Computed values

| compound | space group | system | functional | remark | result |
|---|---|---|---|---|---|
| Si–O bond cleavage by aqueous H$_{2}$PO$_{4}$⁻ in the low-k organosilicate cluster model Si(OSiH$_{3}$)(CH$_{3}$)$_{2}$-OSiH$_{3}$ | - | 3 added explicit waters, c(etchant) = 1 mol/L, along the associative path | LC-ωPBE-D3(BJ)/SMD//B3LYP-D4 | this method missed its lab check; the change with temperature is unreliable | base-10 logarithm of the per-bond Eyring rate in s⁻¹ at 80 °C and an etchant concentration of 1 mol L⁻¹ -1.4; base-10 logarithm of the per-bond Eyring rate in s⁻¹ at 160 °C and an etchant concentration of 1 mol L⁻¹ -0.7 |
| beta-silicon nitride | - | $\mathrm{Hf_{Si}}$-$\mathrm{O_{i}}$ complex, M$_{tot}$ = 0 μ_B at q = 0, M$_{tot}$ = 1 μ_B at q = -1 | DD-r2SCAN | a lower electronic state was found; one charge is never the lowest (negative U); such values missed their lab check | E$_{em}$^vert (e⁻ capture, initial q = 0) 0.76 eV; vertical optical ionization energy, electron to the conduction band, initial charge state -1 6.71 eV; vertical luminescence energy for valence-band hole capture, initial defect charge -1 0.24 eV; vertical optical transition energy for hole ionization at q = 0 6.19 eV |
| Co substituting for Ru at the Σ7 (321)[-111] symmetric tilt grain boundary in CsCl-type RuAl | - | one solute atom per 1.00 nm² | r2SCAN | not checked against measurements | segregation energy at the most stable site, relative to a substitutional site in bulk RuAl (negative = favorable segregation) -0.46 eV |
| α-Al2O3 | R-3c | Cr on Al's site, charge +2, spin 1/2, about C1 symmetry, nucleus: O with 3 Al at 1.88 to 2.02 Å and 1 Cr at 1.96 Å, 1.96 Å from the atom with the most spin | HSE06 | - | smallest-magnitude principal value of the ¹⁷O hyperfine tensor 0.11 MHz; oxygen-17 hyperfine interaction tensor eigenvalue with the middle absolute value 7.31 MHz; principal component of A(¹⁷O) with the largest absolute value -9.56 MHz; core contribution to the ¹⁷O Fermi contact term -0.40 MHz |
| hydroxylated β-Ga$_{2}$O$_{3}$(010) with 5.8 terminal and 5.8 bridging OH/nm² | - | reaction O-H* + Sn(iPr)(NMe2)3 → O-Sn(iPr)(NMe2)2* + HNMe2 (first ligand exchange), slab model with a 1.37 nm² lateral cell | transition-state theory on HSE06-D3(BJ)//r2SCAN+rVV10 | r2SCAN+rVV10 missed its lab check on barriers; a lower path may exist | base-10 logarithm of the rate constant (s⁻¹) at 100 °C, with the adsorbed state as the initial state 11.0; base-10 logarithm of the rate constant (s⁻¹) at 200 °C, with the adsorbed state as the initial state 11.4; base-10 logarithm of the rate constant (s⁻¹) at 300 °C, with the adsorbed state as the initial state 11.7; base-10 logarithm of the rate constant (s⁻¹) at 400 °C, with the adsorbed state as the initial state 11.9 |
| aqueous conversion of [Ce(C2H3O2)2(H2O)6]²⁺ (bicapped square antiprismatic, singlet, ligand bound by 4 carboxyl O) to [Ce(C2H3O2)2(H2O)6]²⁺ (dodecahedral, singlet, ligand bound by 2 carboxyl O) | - | ligand, in any protonation state: acetate | r2SCAN-D4/SMD//B3LYP-D4 with no outer waters | not checked against measurements | ΔG°(25 °C) 7.5 kJ/mol |
| transition state of the gas-phase abstraction Ta((CH3)3CN)(N(CH3)2)3 + OH → Ta(CH3C(CH2)(CH3)N)(N(CH3)2)3 + H2O | - | via the spin-doublet route | ωB97X-D3(BJ) | - | breaking C–H bond length 1.22 Å; breaking-bond C-H MBO 0.68; interatomic distance R(O-H) of the incipient bond 1.32 Å; O–H Mayer bond order (forming bond) 0.38 |
| the reaction NH3* → NH2* + H* on Ru(0001) precovered with 3.1 Me-amd per nm² | - | 1.59 nm² cell, Me-amd: N,N'-dimethylacetamidinate | r2SCAN+rVV10//rev-vdW-DF2 | the same calculation in rev-vdW-DF2 missed its lab check on clean surfaces' barriers; the clean surface's cell may differ in width | ΔE$_{a}$,app (covered − clean), with gas-phase reference states 0.66 eV |
| amorphous Zn2SiO4 | - | reaction Zn-O + HF → Zn-F + H-O of one molecule with one Zn-O bond, at one 1.95 Å bond picked as typical, with the attacked Zn bonded to 4 O, and the leaving O to 1 Si and 2 Zn at angles of 109° and 135° to the bond | transition-state theory on r2SCAN+rVV10 | not checked against measurements; a learned potential made the glass; other bonds change too; the search is unsure in glasses with a metal; rough, as the saddle's unstable mode wasn't resolved; the attacked bond doesn't fully break; a higher saddle may lie on the way; no tunnelling or back reaction | log10 of the reaction rate per bond in s⁻¹ at 400 °C, in equilibrium with the gas at 1 bar 0.3; log10 of the reaction rate per bond in s⁻¹ at 900 °C, in equilibrium with the gas at 1 bar 2.3 |
| amorphous In-Ga oxide (In:Ga = 2:1) | - | In atom (with a share of the trapped electrons; neighbours O at 2.17, 2.21, 2.23, 2.34 and 2.37 Å; nearest metal Ga at 3.08 Å; 1.86 Å from the defect) at an O vacancy (charge 0; the missing O was bonded to 2 In and 1 Ga; nearest metals Ga at 1.5 Å, In at 1.9 Å, In at 2.4 Å, In at 3.2 Å and Ga at 3.3 Å) | HSE06 on r2SCAN geometries | such values missed their lab check, which had only other elements; a learned potential made the glass | quadrupole coupling constant C_Q of ¹¹⁵In 118 MHz; electric field gradient asymmetry parameter 0.42 |
| amorphous oxide with a metal composition of In:Ga:Zn = 3:1:2 | - | O atom (bonded to 1 In, 1 Ga and 2 Zn; 3.62 Å from the defect) at an O vacancy (charge +2; the missing O was bonded to 2 In and 1 Zn; nearest metals Zn at 2.2 Å, In at 2.6 Å, In at 2.6 Å, Zn at 2.9 Å and In at 3.1 Å) | r2SCAN | such values missed their lab check; a learned potential made the glass | ¹⁷O quadrupolar coupling constant C_Q 3.35 MHz; electric field gradient asymmetry parameter 0.45 |
| CH$_{3}$CHNCH$_{3}$ adsorbed on Al/Cu-terminated η2-CuAl(001) (axes b < c < a) | - | - | rev-vdW-DF2 | - | zero-point energy change on adsorption (ΔZPE) 0.04 eV; Bader charge on the adsorbate (net) -1.52 e; work function shift on adsorption at 1 adsorbate per 1.23 nm² -0.23 eV; wavenumber of the stiffest harmonic adsorbate mode 2981 cm^-1 |
| alpha-arsenic tritelluride | C2/m | point defect $\mathrm{Pd_{i}}$ | DD-RSH-CAM | a lower state may be missing; spin-orbit coupling matters here, and is left out; less sure for a partly filled d or f shell; a charge may not be stable; this method missed its lab check | (0/+) donor level above the valence band 0.09 eV; (0/+) donor level below the conduction band 0.51 eV |
| ordered Hf$_{0.5}$Zr$_{0.5}$O$_{2}$ | Pc | $\mathrm{C_{O}}$-$\mathrm{Ta_{Hf}}$ complex, polar orthorhombic phase, Hf and Zr in alternate (001) planes, charge 0, spin 1/2, on the O site with 2 Hf and 1 Zr at a mean 2.11 Å, about C1 symmetry, nucleus: O with 1 Hf at 2.05 Å, 1 Ta at 2.11 Å and 1 Zr at 2.19 Å, 2.69 Å from the atom with the most spin | PBEsol on HSE06 geometries | this charge is never the stable one | isotropic hyperfine parameter a for ¹⁷O -7.67 MHz; anisotropic ¹⁷O hyperfine coupling constant b (A∥ = a + 2b) -7.70 MHz; electric quadrupole interaction constant eQV_zz/h of O-17 1.70 MHz; Voronoi spin population of the atom 0.049 electrons |
| cleavage of the Ti–O bond by H$_{3}$PO$_{4}$ in water for the Ti(OH)$_{3}$-OTi(OH)$_{3}$ cluster model of TiO$_{2}$ | - | 1 further explicit water, [etchant] = 1 M, path with the metal binding the incoming group first | ωB97M-V/C-PCM//B3LYP-D4 | this method missed its lab check; in ωB97M-V/SMD it lies below a neighboring minimum, so is no barrier from that side; includes the metal's uptake of water; the metal may hold too few waters; forms with a further bridge, which can be much lower, were left out | ΔG‡ of TS4 (Ti–O bond scission) measured from the separated reactants at 25 °C 9.0 kJ/mol |
| amorphous In-Ga oxide (In:Ga = 1:2) | - | In atom (bonded to 6 O; 2.46 Å from the defect) (the higher in shift of 2 such) at interstitial H (charge +1; as a hydroxyl; nearest metals In at 2.5 Å, In at 2.5 Å, In at 2.7 Å, Ga at 2.7 Å and Ga at 2.7 Å) | r2SCAN | not checked against measurements; a learned potential made the glass; without the cell's charged background, about 0.2 eV higher per unit of positive charge; with the core hole its sign may differ | In 1s BE shift (initial state only) vs. mean In BE of the defect-free film 0.43 eV; initial-state contribution to the In 1s binding energy shift, referenced to the same atom with no defect present 0.10 eV |
| fluorinated wurtzite ZnO(10-10), with 11.9 F per nm² | - | ligand transfer F* + Al(NMe2)3 → NMe2* + AlF(NMe2)2, which hands NMe2 to a top Zn atom (originally bonded to 4 F and 1 O), 1.34 nm² cell | RPBE//r2SCAN+rVV10 | not checked against measurements; its electronic state is in doubt; the surface is metastable, as it has a lower form | ΔE$_{ads}$ before reaction (negative if bound) -0.85 eV; energy of reaction from the isolated reactants to the adsorbed products, without desorption -0.79 eV; desorption energy of the product molecule -0.07 eV |
| breaking of the Si-O bond in a cluster model of SiO$_{2}$, Si(OH)$_{3}$-OSi(OH)$_{3}$, by H$_{3}$PO$_{4}$ with H$_{3}$O⁺ participation in the aqueous phase | - | explicit solvation by 3 extra waters, 1 molar etchant in preassociated form, associative channel | ωB97M-V/SMD//B3LYP-D4 | this method missed its lab check | overall free-energy barrier ΔG‡ (25 °C, largest climb from the reactants or any earlier minimum) 73.3 kJ/mol; log10 of the per-bond transition state theory rate in s⁻¹ at 25 °C with 1 M preformed etchant complex -0.1 |
| monoclinic hafnia | P2$_{1}$/c | $\mathrm{Ba_{Hf}}$-$\mathrm{W_{Hf}}$ complex, minimum-energy configuration at every charge state | DD-r2SCAN | the supercell may bias an open shell's anisotropy; not checked against measurements | lowest eigenvalue of the elastic dipole tensor in charge state -2, with the Fermi level at the VBM (positive for lattice expansion) 20.6 eV; middle eigenvalue of the elastic dipole tensor, charge state -2, E$_{F}$ at the valence band maximum (positive for lattice expansion) 24.9 eV; highest elastic dipole principal value for the defect with charge -2, Fermi level at the top of the valence band (expansion positive) 37.0 eV |
| wurtzite gallium(III) nitride | - | $\mathrm{Be_{Ga}}$-$\mathrm{Zn_{Ga}}$ complex, charge -1, spin 1/2, about C1 symmetry, nucleus: N with 1 Be at 1.83 Å and 3 Ga at 1.94 to 1.95 Å, 2.82 Å from the atom with the most spin | r2SCAN on HSE06 geometries | - | C$_{Q}$(¹⁴N) -0.63 MHz; Voronoi spin population of the atom 0.084 electrons |
| amorphous In2O3 | - | O atom (bonded to 4 In; 3.76 Å from the defect) at an O vacancy holding two H (charge +2; as one H on metal and a hydroxyl; the missing O was bonded to 3 In; nearest metals In at 2.2 Å, In at 2.3 Å, In at 2.4 Å, In at 3.2 Å and In at 3.2 Å) | r2SCAN | not checked against measurements; a learned potential made the glass; without the cell's charged background, about 0.2 eV higher per unit of positive charge; with the core hole its sign may differ | O 1s BE shift (initial state only) vs. mean O BE of the defect-free film 0.52 eV; initial-state contribution to the O 1s binding energy shift, referenced to the same atom with no defect present 0.27 eV |
| Mo((CH3)3CN)2(N(CH3)2)2 adsorbed on Mo(321) precovered with 1.8 (CH3)3CN per nm² | - | slab area 1.67 × 10⁻¹⁴ cm² per cell | rev-vdW-DF2 | it may split as it lands | shortest bond from adsorbate Mo to surface Mo 2.74 Å; minimum bond length from adsorbed-species nitrogen to surface molybdenum 2.05 Å; d$_{max}$(C-C) within the adsorbate 1.54 Å; d$_{max}$(Mo-N) within the adsorbate 2.12 Å; d$_{max}$(C-N) within the adsorbate 1.48 Å |
| InGaZnO$_{4}$ (IGZO) | P2/m | $\mathrm{Hf_{In}}$-$\mathrm{Li_{Zn}}$ complex, Ga and Zn ordered in rows, charge +1, spin 1/2, on the In site with 6 O at a mean 2.19 Å, about C1 symmetry, nucleus: Hf with 7 O at 2.05 to 2.36 Å, part of the defect, 4.34 Å from the atom with the most spin | HSE06 | - | Voronoi spin population of the atom 0.000 electrons |
| zinc-blende gallium(III) phosphide | F-43m | $\mathrm{V_{Ga}}$-$\mathrm{H_{i}}$ complex, charge -1, spin 1/2, about Cs symmetry, nucleus: Ga with 4 P at 2.34 to 2.39 Å, 5.83 Å from the atom with the most spin, mean of 2 alike | HSE06 | the isotropic part lacks core polarization | A$_{iso}$(⁶⁹Ga) 32.0 MHz; anisotropic part (A∥ − a$_{iso}$)/2 of the ⁶⁹Ga hyperfine interaction 4.32 MHz |